DFT results

Task: estimate the r²SCAN+rVV10 result for a Si DB with three C nearest neighbours near the interface of SiO₂/4H-SiC, polar faces (0.8 Å into the 4H-SiC from interface 1, the Si face, (0001), of 4H-SiC against SiO2, total charge 0, reaction: Si• + HCl → Si-Cl + H) (remark: one path at one site in one model; the released atom ends up bonded, not free; not checked against measurements).
Answer: E_TS relative to neutral DB + HCl(g) 1.62 eV, ΔE_FS vs. DB⁰ + HCl(g) -0.79 eV and ΔE_rxn (separated reactants → separated products) 1.33 eV

Task: estimate the HSE06 on r²SCAN geometries result for a Ga atom (bonded to 4 O; 2.89 Å from the defect) at interstitial H (charge -1; as H on metal; nearest metals Zn at 1.7 Å, In at 2.0 Å, Ga at 2.9 Å, Zn at 2.9 Å and Zn at 3.2 Å) in amorphous multicomponent oxide with In, Ga and Zn cations in a mole ratio of 3:1:2 (remark: such values missed their lab check; a learned potential made the glass; usually not the lowest form at this charge; the sign means little, as η is near 1).
Answer: ⁷¹Ga quadrupole coupling C_Q (eQV_zz/h) -9.6 MHz

Task: estimate the hybrid DFT (HSE06) result for a nitrogen interstitial defect (Nᵢ) in monoclinic ZrO₂ (space group P2₁/c) (charge 0, spin 1/2, about C1 symmetry, nucleus: Zr with 7 O at 2.05 to 2.35 Å and 1 N at 2.74 Å, 2.74 Å from the atom with the most spin) (remark: this charge is never the stable one; the isotropic part lacks core polarization).
Answer: axial hyperfine parameter b of ⁹¹Zr (defined by A∥ = a + 2b) -0.68 MHz

Q: What does optB88-vdW//rev-vdW-DF2 give for cyclo[CH₂CH₂CHCHCH₂CHCHCH]* + O* → cyclo[CH₂CHCHCHCH₂CHCHCH]* + OH* on Rh(111) (remark: the same calculation in rev-vdW-DF2 missed its lab check; a lower path, on which other bonds change too, may exist)?
A: The transition-state energy relative to the separately adsorbed reactants is 1.28 eV.

Task: estimate the r²SCAN+rVV10 result for Si₂H₆ on the bare MgO(100) surface (0.71 intact molecules per nm²).
Answer: vacuum-level change caused by the adsorbate -0.05 eV

Task: estimate the optB88-vdW//rev-vdW-DF2 result for CH₂CH₂I on the (110) surface of molybdenum precovered with 2.7 CH₂CHCH₂ species per nm² (lateral cell area: 1.12 nm²) (remark: the same calculation in rev-vdW-DF2 missed its lab check on clean surfaces; an adsorbed state may be short-lived).
Answer: weakening of adsorption relative to the clean surface (positive if weaker) -0.04 eV

Q: What does r²SCAN-D4//ωB97X-D3(BJ) give for the gas-phase dissociative electron attachment e⁻ + CH2=CHCN → CHCHCN⁻ + H (parent molecule: acrylonitrile) (remark: not checked against measurements)?
A: The reaction threshold energy from thermochemistry at 0 K is 2.87 eV.

Task: estimate the DFT (r2SCAN) result for the fcc-Cu(111)/bcc-Mo(110) (4 ML)/fcc-Cu(111) junction (layers given from bottom to top, coincidence supercell of 10:8:10 surface cells, strain ≤ 1.1%, close-packed directions rotated by 6° then 6° from one crystal to the next, both leads in the same orientation) (remark: an idealized interface).
Answer: vertical distance between the facing atomic planes of Mo and the Cu above it 2.26 Å and shortest interatomic distance between the Mo layer and the Cu above it 2.63 Å

Task: estimate the scalar-relativistic Hartree-Fock result for a pair of neutral Ge and Cd atoms in vacuum (spin-polarized (unrestricted), lowest state found) (remark: the basis may hold a barely bound electron too tightly; unlike r2SCAN's).
Answer: net number of unpaired spins at a separation of 0.35 Å 2

Task: estimate the r²SCAN ΔSCF on r²SCAN+rVV10 geometries result for a Hf atom (in C7H10HfN; bonded to N and 6 C, and to 2 O of the surface) of the adsorbed product of the step O-Hf(C5H5)(NMe2)2* → O-Hf(C5H5)(NMeCH2)* + HNMe2 (earlier: HfCp(NMe2)3 binds at O-H and loses NMe2 as HNMe2) on α-cristobalite SiO₂ (101) with silanol number α_OH = 4.9 nm⁻² (single silanols) (at a coverage of 0.61/nm²) (remark: its lab check passed, but had no case like this; its calibration, in a metal, may not carry over; the product may have lower forms; less sure for a transition metal in a compound).
Answer: hafnium 4f7/2 ionisation energy referred to the adsorbate-free surface's vacuum level after calibration against a single measured line 21.06 eV

Q: What does rev-vdW-DF2//r²SCAN+rVV10 give for SiHCl3 adsorbed on fluorinated β-Ga2O3(010), with 2.9 terminal F and 8.7 bridging F per nm² (coverage 0.73 per nm², intact) (remark: not checked against measurements; the surface is metastable, as it has a lower form; at best metastable, as a reacted form is lower in r2SCAN+rVV10)?
A: The adsorption energy (negative if bound) is -0.63 eV.

Q: What does PBEsol + Boltzmann transport with a constant mean free path give for monoclinic WP₂ (r²SCAN geometry, b < c < a setting) (remark: not checked against measurements)?
A: The transverse Lorentz-force magnetoresistance Δρ/ρ (mean over three axes, B × MFP = 100 T nm) is 1.2 %, the transverse Lorentz-force magnetoresistance Δρ/ρ (mean over three axes, B × MFP = 1000 T nm) is 53 %, the ordinary (orbital) longitudinal magnetoresistance averaged over three axes at a field–mean-free-path product of 100 T nm is 0.55 % and the ordinary (orbital) longitudinal magnetoresistance averaged over three axes at a field–mean-free-path product of 1000 T nm is 15 %.